DFT results

## (101) L10 VRh surface, 4.3-Å-thick slab
rev-vdW-DF2 results
remark: doubtful: it includes the strain energy of another functional's geometry
surface energy γ: 2.45 J/m²

## HfZr2Rh2NiAl3 (Amm2), (010) surface, 6.1 Å film
r²SCAN+rVV10 results
surface energy γ: 2.36 J/m²

## (110) tetragonal Hf2Au3 surface (P4/nmm), 9.9-Å-thick slab
MACE-MPA-0 (machine-learned potential) results
surface energy γ: 1.12 J/m²

## (110) tetragonal AuAgIn surface (I4mm), 12.6-Å-thick slab
r2SCAN results
surface energy γ: 0.48 J/m²

## (10-10) rhombohedral BaIrRh2In4 surface (R-3m), 5.2-Å-thick slab
HSE06 results
remark: doubtful: it includes the strain energy of another functional's geometry
surface energy γ: 0.99 J/m²

## (001) orthorhombic SnS surface (P2_12_12_1), 8.3-Å-thick slab
PBEsol results
surface energy γ: 0.27 J/m²

## V2Al3 (P4132), (001) surface, 6.6 Å film
r2SCAN results
surface energy γ: 1.82 J/m²

## Ta2Ti3C5 (Immm), (001) surface, 7.7 Å film
PET-OMAD-S (machine-learned potential) results
surface energy γ: 3.60 J/m²

## (001) rutile HfO2 surface (P4_2/mnm), 4.8-Å-thick slab
PBEsol results
surface energy γ: 2.45 J/m²

## Rh3Cu4 (I4/mmm), (110) surface, 7.5 Å film
r2SCAN results
surface energy γ: 2.18 J/m²

## (100) tetragonal V8Cr surface (I4/mmm), 4.4-Å-thick slab
PBEsol results
surface energy γ: 2.79 J/m²

## (110) tetragonal Y8Al surface (I4/mmm), 22.1-Å-thick slab
PET-OMAD-S (machine-learned potential) results
surface energy γ: 0.88 J/m²

## (110) tetragonal HfTiMoNi surface (P4mm), 11.2-Å-thick slab
HSE06 results
remark: doubtful: it includes the strain energy of another functional's geometry
surface energy γ: 2.21 J/m²

## (101) tetragonal CaLa2Cu2O6 surface (I4/mmm), 3.7-Å-thick slab
r2SCAN results
surface energy γ: 1.06 J/m²

## (11-20) rhombohedral Cu4GaTe5 surface (R3m), 4.2-Å-thick slab
optB88-vdW results
remark: doubtful: it includes the strain energy of another functional's geometry
surface energy γ: 0.35 J/m²

## RhCoCuAl3 (Amm2), (010) surface, 10.4 Å film
r2SCAN results
surface energy γ: 1.66 J/m²

## Sr3CaZn2 (P4mm), (110) surface, 8.1 Å film
r²SCAN+SOC results
remark: doubtful: it includes the strain energy of another functional's geometry
surface energy γ: 0.50 J/m²

## (010) orthorhombic Pt6Cu5Al surface (Cmmm), 5.9-Å-thick slab
EAM (force field) results
surface energy γ: 2.47 J/m²

## (10-11) rhombohedral Ta12Cr surface (R-3m), 4.6-Å-thick slab
HSE06 results
remark: doubtful: it includes the strain energy of another functional's geometry
surface energy γ: 2.67 J/m²

## (110) monoclinic Ca2Pd2Au3 surface (C2/m), 12.0-Å-thick slab
r2SCAN results
surface energy γ: 1.10 J/m²

## (001) tetragonal CrBr2 surface (P4_2/mnm), 9.4-Å-thick slab
HISS results
remark: doubtful: it includes the strain energy of another functional's geometry
surface energy γ: 0.58 J/m²

## (0001) rhombohedral DyOF surface, 12.6-Å-thick slab
PBEsol results
surface energy γ: 1.15 J/m²

## V3W3Cr2 (Immm), (010) surface, 10.7 Å film
PET-OMat-S (machine-learned potential) results
surface energy γ: 2.96 J/m²

## (11-20) hexagonal CsIrS2 surface (P6_3/mmc), 7.5-Å-thick slab
r2SCAN results
surface energy γ: 0.64 J/m²

## (11-20) hexagonal Nb2WCN2 surface (P-6m2), 7.3-Å-thick slab
r²SCAN+SOC results
remark: doubtful: it includes the strain energy of another functional's geometry
surface energy γ: 2.93 J/m²

## (110) cubic BaZn surface (Pm-3m), 16.9-Å-thick slab
PET-OMat-S (machine-learned potential) results
surface energy γ: 0.32 J/m²

## (11-20) trigonal Cd3HgTe4 surface (P3m1), 9.2-Å-thick slab
LDA results
remark: doubtful: it includes the strain energy of another functional's geometry
surface energy γ: 0.31 J/m²

## (10-10) trigonal Sc3RuPt2 surface (P-3m1), 3.9-Å-thick slab
r²SCAN+SOC results
remark: doubtful: it includes the strain energy of another functional's geometry
surface energy γ: 1.78 J/m²

## CoPd2Ni (R3m), (11-20) surface, 4.0 Å film
LDA results
remark: doubtful: it includes the strain energy of another functional's geometry
surface energy γ: 2.60 J/m²

## (10-10) hexagonal YAuSi surface (P-62m), 18.0-Å-thick slab
HSE06 results
remark: doubtful: it includes the strain energy of another functional's geometry
surface energy γ: 1.61 J/m²

## (11-20) rhombohedral IrRh2CoAl4 surface (R-3m), 8.3-Å-thick slab
r²SCAN+rVV10 results
remark: doubtful: it includes the strain energy of another functional's geometry
surface energy γ: 2.40 J/m²

## (110) tetragonal ZrBi surface (P4/nmm), 11.2-Å-thick slab
r2SCAN results
surface energy γ: 0.64 J/m²